When the elementary step cyclo[C(CH3)(SiCl3)CHCHCHCH]* → cyclo[C(CH3)(SiCl2)CHCHCHCH]* + Cl* over Si-terminated PtSi(011) (lattice parameters b < a < c) is calculated with RPBE//rev-vdW-DF2, the energy barrier for the surface reaction from the adsorbed initial state is 1.02 eV and the transition-state energy relative to the gas-phase reactant is 0.65 eV. We ran transition-state theory on rev-vdW-DF2//r2SCAN+rVV10 on MoCl5 adsorbed on a full inhibitor layer of trichloro(propyl)silane (bound by Si(nPr)Cl3 → SiC3H7* + 3 Cl*; 2.0 per nm²), less one molecule per cell, on clean Mo(110) (1.54 nm² supercell, gas pressure 10 Pa) (remark: not checked against measurements; its electronic state is in doubt; the inhibitors move aside, over an unknown barrier; the reference layer relaxed to a lower form; with estimated vibrations) and found that its log10(θ) at adsorption-desorption equilibrium for the intact molecule, 400 °C, reactions ignored is 0.0. We ran harmonic transition-state theory on r2SCAN+rVV10//rev-vdW-DF2 on BH2Cl(ads) → BHCl(ads) + H(ads) on the Ir(111) surface (remark: the same calculation in rev-vdW-DF2 missed its lab check on barriers; only an estimate, as no saddle converged) and found that its log10 of the forward rate coefficient in s⁻¹ at 200 °C is 10.0, its log10 of the forward rate coefficient in s⁻¹ at 300 °C is 10.5, its log10 of the forward rate coefficient in s⁻¹ at 400 °C is 10.9, its log10 of the backward rate constant in site⁻¹ s⁻¹ at 300 °C and unit coverages is 10.0 and its log10 of the reactive sticking probability at 300 °C is 0.0. We ran rev-vdW-DF2 on r2SCAN+rVV10 geometries on the reaction Si-O + HCl → Si-Cl + H-O of one molecule with one Si-O bond in vitreous SiO2 (one bond chosen as representative, 1.62 Å long, coordination 4 O at the attacked Si and 2 Si at the leaving O, angle at that O 140°) (remark: barely checked against measurements; a learned potential made the glass; probably about 0.2 eV too low, to judge by coupled cluster on molecules; the attacked bond doesn't fully break) and found that its ΔE‡ (relative to the separated gas molecule and glass) is 1.51 eV and its activation barrier ΔE‡ referenced to the molecule's most stable precursor state at the bond is 1.94 eV. We ran ωB97M-V//ωB97X-D3(BJ) on the gas-phase dissociation Si(nBu)F3⁻ → Si(nBu)F2 + F⁻ (remark: not checked against measurements; the ion is at best metastable; a dipole-bound anion wouldn't show in this basis) and found that its dissociation energy D_0 is 2.80 eV. We ran r2SCAN-D4//ωB97X-D3(BJ) on the gas-phase ion-pair formation e⁻ + CF2=CFCH=CH2 → CH2CCFCF2⁺ + H⁻ + e⁻ (parent molecule: 1,1,2-trifluoro-1,3-butadiene) (remark: not checked against measurements) and found that its thermochemical threshold at 0 K is 11.06 eV. When gaseous SnHCl2 (name: dichlorohydridotin) is calculated with ωB97M-V//ωB97X-D3(BJ), the change in cation energy upon geometry optimization from the neutral structure is -1.02 eV and the E(anion//anion) − E(anion//neutral) is -0.71 eV. We ran ωB97M(2)//PBE0-D3(BJ) on the gas-phase reaction HfCl(OMe)3 → Hf(OMe)3 + Cl (remark: not checked against measurements) and found that its DH_298 (bond dissociation enthalpy) is 517.6 kJ mol⁻¹. We ran HSE06 ΔSCF on r2SCAN+rVV10 geometries on an F atom (in a molecule with no bond to the surface; bonded to S; F-S 1.55 Å; one of 2 alike) of intact adsorbed SF4 on a-Al2O3 functionalized with OH at 7.2 groups/nm² (θ = 0.90 nm⁻²) (remark: its lab check passed, but had no case like this; one small patch, and a learned potential made the glass; the surface is metastable, as it has a lower form; partly dissociated, with a bond stretched by over 18%; at best metastable, as a reacted form is lower; less sure, as electrons probably drifted into a level that the hole pulls down) and found that its F 1s XPS binding energy referred to the vacuum level of the surface before adsorption and calibrated to a single measured peak is 694.81 eV. We ran r2SCAN-D4/SMD//B3LYP-D4 with 12 explicit outer waters on the aqueous equilibrium [Sn(H2O)6]⁴⁺ + F⁻ ⇌ [SnF(H2O)5]³⁺ + H2O (remark: the same calculation in ωB97M-V/SMD missed its lab check; the method's mean absolute error on like measurements is 1.9 log units) and found that its base-10 logarithm of the binding constant K at 25 °C is 10.1. We ran r2SCAN+rVV10 on a free-standing (110) film of 7 cation layers cut from cubic (Fm-3m) HfO2 (bare, held to its symmetry) (remark: not checked against measurements; keeps its phase only while its symmetry is held) and found that its average bond length of 3-fold coordinated surface O is 2.15 Å and its average Bader charge of 3-fold coordinated surface O is -1.32 e. We ran PBE0-D3(BJ)//ωB97X-D3(BJ) on the gas-phase dissociation Sr(allyl)2 → Sr(allyl) + allyl (remark: not checked against measurements) and found that its energy required to break the bond at T = 0 K is 2.31 eV. We ran LAK on r2SCAN geometries on an O atom (neighbours Ga at 1.83 Å (which has 4 O), Zn at 1.88 Å (4 O), Zn at 1.92 Å (3 O); 2.6 Å from the defect) at interstitial H (charge 0; as H on metal; nearest metals Zn at 1.7 Å, Zn at 1.8 Å, Ga at 3.1 Å, Zn at 3.4 Å and Ga at 3.6 Å) in amorphous InGaZnO4 of low density (5.53 g/cm³) (remark: a learned potential made the glass; the structure isn't a minimum in HSE06; this form is never the stable one in HSE06) and found that its s-channel spin population in the atom's projector augmented-wave sphere is 0.003 electrons and its p component of the local spin magnetization in the PAW sphere is 0.079 electrons. When Mg_{In} in cubic In2O3 (In position of site symmetry C2, defect charge +1, electron-phonon scattering not included) is calculated with HSE06 (partly with r2SCAN force constants) + T-matrix and Boltzmann transport (remark: the same calculation in r2SCAN missed its lab check on dopants that give free carriers; the defect's scattering is probably a little low), the defect density threshold for 10% suppression of κ_ph at T = 300 K is 7.4e+19 cm^-3. When Pbcn-phase HfO2 with Sc and Nb substituting 12.5% and 12.5% of the cations, respectively (zero external stress, random alloy modelled by one Hf24Sc4Nb4O64 SQS) is calculated with HSE06 on r2SCAN+rVV10 geometries (remark: not checked against measurements), the highest occupied level relative to that of the polar Pca2_1 phase, aligned at the anions is -0.36 eV and the lowest unoccupied level relative to that of the polar Pca21 phase, aligned at the anions is 0.25 eV. When the bimolecular gas-phase exchange Rh(CH2CHCH2)(CO)2 + AlH3 → RhH(CO)2 + AlH2(CH2CHCH2) is calculated with ωB97X-D3(BJ), the Δ_rS(298 K, 1 bar) is 47.8 J/(mol K) and the change in zero-point energy on reaction is 1.0 kJ mol⁻¹. We ran HSE06 on P on O's site in beta-Ga2O3 (C2/m) (on the 4i site with 3 Ga neighbours at a mean 1.87 Å) (remark: an unsure finite-size correction; the host's gap may be too narrow; not checked against measurements) and found that its transition level (+5/+1) above E_v is 2.01 eV and its transition level (+5/+1) below E_c is 2.21 eV. When Hf(MeCp)2Me(OMe) adsorbed on TiN(111), with a full layer of O in the places of the next N, and H on one O in three (molecular adsorption, coverage 0.62 nm⁻²) is calculated with r2SCAN+rVV10 (remark: not checked against measurements; an idealized termination), the adsorption energy, defined as E(adsorbate/surface) − E(surface) − E(free adsorbate) is -1.29 eV. When the reaction CoCp(CO)2(g) + 4 SiH2I2(g) → CoSi2(s) + CpH(g) + 2 SiI4(g) + 2 CO(g) + 7/2 H2(g) is calculated with r2SCAN+rVV10//rev-vdW-DF2 (remark: this method missed its lab check, putting depositions too far uphill), the ΔE_elec of reaction is 0.16 eV, the Gibbs free energy of reaction at 200 °C and 1 bar partial pressure of each gas is -1.68 eV, the Gibbs free energy of reaction at 300 °C and 1 bar partial pressure of each gas is -2.03 eV and the Gibbs free energy of reaction at 400 °C and 1 bar partial pressure of each gas is -2.37 eV. We ran PBEsol (partly with r2SCAN force constants) + T-matrix and Boltzmann transport on F_{i} in α-BeO (-1 charge state, 1 × 10²⁰ defects per cm³, excluding scattering by free carriers, isotropic average) (remark: the same calculation in r2SCAN missed its lab check on dopants that give free carriers; the defect's scattering is probably a little low) and found that its lattice thermal conductivity κ_L at 300 K for a boundary mean free path of 20 nm is 38.0 W/mK, its lattice thermal conductivity κ_L at 300 K for a boundary mean free path of 100 nm is 72.5 W/mK and its lattice thermal conductivity κ_L at 300 K for a boundary mean free path of 1000 nm is 113 W/mK. When an adlayer of cod on Al-terminated θ-CuAl2(001) (1.83 nm² cell, cod: 1,5-cyclooctadiene) is calculated with optB88-vdW//rev-vdW-DF2 (remark: not checked against measurements), the mean adsorption energy per adsorbate at 0.5 per nm² (negative values mean binding) is -1.35 eV, the mean adsorption energy per adsorbate at 1.1 per nm² (negative values mean binding) is -1.41 eV, the mean adsorption energy per adsorbate at 1.6 per nm² (negative values mean binding) is -1.45 eV, the mean adsorption energy per adsorbate at 2.2 per nm² (negative values mean binding) is -1.46 eV, the mean adsorption energy per adsorbate at 2.7 per nm² (negative values mean binding) is -1.48 eV and the mean adsorption energy per adsorbate at 3.3 per nm² (negative values mean binding) is -1.34 eV. When an N atom (bonded to 2 H and C, and to Cu of the surface) of intact adsorbed MeNH2 on clean Cu(111) (θ = 1.14 nm⁻²) is calculated with r2SCAN on r2SCAN+rVV10 geometries, the N Bader charge (ground state) is -1.17 e, the final-state partial charge on N from Bader analysis, including the charge of the core hole is -1.27 e and the extra electrons in the adsorbate's Bader volumes with the core hole relative to the ground state (overestimate of charge transfer) is 0.44. When tricarbonyl(trimethylenemethane)ruthenium adsorbed on a full inhibitor layer of butanethiol (bound by BuSH + OH* → C4H9S* + H2O; 2.7 per nm²) on amorphous TiO2 with 4.1 OH per 100 Å² of surface (1.46 nm² supercell, gas pressure 10 Pa) is calculated with transition-state theory on optB88-vdW//r2SCAN+rVV10 (remark: not checked against measurements; one patch of a glass that a learned potential made; with estimated vibrations), the log10(θ) at adsorption-desorption equilibrium for the intact molecule, 250 °C, reactions ignored is -5.3. We ran dielectric-dependent range-separated hybrid r2SCAN on substitutional Se on the In site in freestanding InSe monolayer (remark: the defect holds the carrier little better than the perfect sheet does; such values missed their lab check) and found that its double donor level (+2/+1) above E_v is 0.03 eV, its double donor level (+2/+1) below E_c is 3.15 eV and its vacuum-referenced (+2/+1) charge transition level is -6.92 eV.